* LiNaPb2Br5Cl (P1): r²SCAN formation energy -1.48 eV/atom
* NbSn2Se2S4 (C2/m): r2SCAN+D3(BJ) formation energy -0.68 eV/atom
* Cd4Mg3ZnO8 (P1): WC (remark: doubtful: it includes the strain energy of another functional's geometry) formation energy -1.66 eV/atom
* ScPoBr (Pmmn): LDA (remark: doubtful: it includes the strain energy of another functional's geometry) formation energy -1.48 eV/atom